{"formula": "cubic Cd4 S1 Se3", "sg": "P-43m, cubic", "xc": "GGA-PBEsol", "remark": "doubtful", "static permittivity": 12.4}
{"formula": "rhombohedral Bi2 O6 Pb1 Sn1", "sg": "R3, rhombohedral", "xc": "GGA-PBEsol", "static permittivity": 39.8}
{"formula": "orthorhombic H2 Li2 O1 S1", "sg": "Pmn2₁, orthorhombic", "xc": "GGA-PBEsol", "static permittivity": 7.6}
{"formula": "tetragonal Ag1 B1 S2", "sg": "I-42d, tetragonal", "xc": "GGA-PBEsol", "static permittivity": 9.9}
{"formula": "monoclinic Cd1 Mg4 O6 Zn1", "sg": "C2, monoclinic", "xc": "GGA-PBEsol", "static permittivity": 16.0}
{"formula": "ScInSi2O7", "sg": "C2", "xc": "GGA-PBEsol", "static permittivity": 9.8}
{"formula": "cubic Ba1 F8 Ra3", "sg": "Pm-3m, cubic", "xc": "r²SCAN+D3(BJ)", "static permittivity": 7.6}
{"formula": "tetragonal Hf1 O8 Si1 Zr2", "sg": "I-4, tetragonal", "xc": "GGA-PBEsol", "static permittivity": 21.8}
{"formula": "lithium tungstate-I", "xc": "r2SCAN meta-GGA", "static permittivity": 5.0, "experiment": "static permittivity 5.5 (ceramic, at microwave frequency, sintered at 640 C)"}
{"formula": "Cs2IBr3F2", "sg": "I4mm", "xc": "GGA-PBEsol", "static permittivity": 9.5}
{"formula": "triclinic Br5 Cd1 I1 In1 Rb1", "sg": "P1, triclinic", "xc": "GGA-PBEsol", "static permittivity": 7.3}
{"formula": "rhombohedral B1 Ca1 Ga1 O6 Sn1", "sg": "R3, rhombohedral", "xc": "r2SCAN meta-GGA", "static permittivity": 11.2}
{"formula": "monoclinic Al2 N1 P1", "sg": "Cm, monoclinic", "xc": "GGA-PBEsol", "static permittivity": 12.3}
{"formula": "CuAlSeS", "sg": "Cc", "xc": "GGA-PBEsol", "static permittivity": 9.5}
{"formula": "monoclinic Li2 Mg1 S1 Si1 Te3", "sg": "Cm, monoclinic", "xc": "GGA-PBEsol", "static permittivity": 8.6}
{"formula": "monoclinic Ga2 In2 N5 Sc1", "sg": "Cm, monoclinic", "xc": "GGA-PBEsol", "remark": "doubtful", "static permittivity": 12.4}
{"formula": "trigonal K1 Nb2 O9 Rb2 Ta1", "sg": "P3m1, trigonal", "xc": "r2SCAN meta-GGA", "static permittivity": 30.6}
{"formula": "monoclinic Hf1 K1 O3", "sg": "C2/m, monoclinic", "xc": "GGA-PBEsol", "static permittivity": 11.7}
{"formula": "monoclinic Al3 In1 O6", "sg": "C2/m, monoclinic", "xc": "GGA-PBEsol", "static permittivity": 14.5}
{"formula": "cubic Br6 Cs1 Rb1 Sn1", "sg": "F-43m, cubic", "xc": "GGA-PBEsol", "remark": "doubtful", "static permittivity": 8.3}
{"formula": "K2AsOF5", "sg": "I4mm", "xc": "GGA-PBEsol", "static permittivity": 6.0}
{"formula": "trigonal sodium hexafluorotitanate", "sg": "P-31m, trigonal", "xc": "GGA-PBEsol", "static permittivity": 6.4}
{"formula": "monoclinic Au2 Br4 K1 Rb5", "sg": "C2/m, monoclinic", "xc": "GGA-PBEsol", "static permittivity": 5.7}
{"formula": "trigonal Li2 Se2 Sr1", "sg": "P-3m1, trigonal", "xc": "GGA-PBEsol", "static permittivity": 9.3}
{"formula": "B6Sb", "sg": "R-3m", "xc": "GGA-PBEsol", "static permittivity": 9.4}
{"formula": "rhombohedral Al4 As3 Ga1 P2", "sg": "R3m, rhombohedral", "xc": "GGA-PBEsol", "static permittivity": 11.8}
{"formula": "KAg3ZrSe2S2", "sg": "Cmm2", "xc": "GGA-PBEsol", "static permittivity": 7.8}
{"formula": "trigonal Al2 Ge1 O6 Si1", "sg": "P31m, trigonal", "xc": "GGA-PBEsol", "static permittivity": 7.7}
{"formula": "orthorhombic Cd4 S7 Zn3", "sg": "Imm2, orthorhombic", "xc": "GGA-PBEsol", "remark": "doubtful", "static permittivity": 9.6}
{"formula": "monoclinic Ca2 N3 Nb1", "sg": "C2/c, monoclinic", "xc": "GGA-PBEsol", "static permittivity": 74.5}
{"formula": "monoclinic cadmium pyrovanadate", "sg": "C2/m, monoclinic", "xc": "GGA-PBEsol", "static permittivity": 13.7}
{"formula": "monoclinic As1 Mg2 P3 Si2", "sg": "C2, monoclinic", "xc": "r²SCAN+D4", "static permittivity": 10.2}